DFT results

| Formula | Symmetry | System | Theory | Remark | Result |
|---|---|---|---|---|---|
| Co2Rh | I4/mcm, #140 | - | DFT (PBEsol) | - | density of states within about 0.2 eV of the Fermi level 1.241 states/eV per atom; spin polarisation near the Fermi level -36.18 %; largest spin moment on one atom 1.761 μB |
| Bi2O3 | Pn-3m, #224 | - | WC | doubtful | density of states within about 0.2 eV of the Fermi level 0.374 states/eV per atom |
| RuSi2 | Fm-3m | on the lattice of CoSi2 | DFT (PBE) | - | density of states within about 0.2 eV of the Fermi level 0.577 states/eV per atom; mean Fermi velocity 6.543 10⁵ m/s |
| Nb2SSe3 | - | sheet | DFT (PBEsol) | - | density of states within about 0.2 eV of the Fermi level 0.794 states/eV per atom |
| InNb2AsS4 | P-3m1, #164 | - | vdW-DF-C09 | doubtful | density of states within about 0.2 eV of the Fermi level 0.378 states/eV per atom |
| Pt3Pb2TeS | R3m, #160 | +1.5% equibiaxial strain in (0001) | DFT (PBEsol) | doubtful | density of states within about 0.2 eV of the Fermi level 0.266 states/eV per atom |
| MnFeNi6 | P4/mmm | +3% uniaxial strain along [001] | DFT (PBE) | - | density of states within about 0.2 eV of the Fermi level 0.733 states/eV per atom; spin polarisation near the Fermi level -31.49 %; largest spin moment on one atom 3.113 μB |
| Fe4Ni | Fmmm, #69 | +2% biaxial strain parallel to (001), zero out-of-plane strain | DFT (PBEsol) | - | density of states within about 0.2 eV of the Fermi level 1.086 states/eV per atom; spin polarisation near the Fermi level 0.49 %; largest spin moment on one atom 2.436 μB; energy relative to the unstrained cell 11.60 meV/atom; mean in-plane stress, positive in tension 8.086 GPa |